crystal  space group  case  theory  occupied surface-state level above the bulk VBM [eV]  surface LUMO depth below the bulk conduction band minimum [eV]  directionally averaged tensile surface stress [N/m]
K2PO3F  Pnma  (101) surface, ending in F over F  r²SCAN  0.63  0.37  -0.1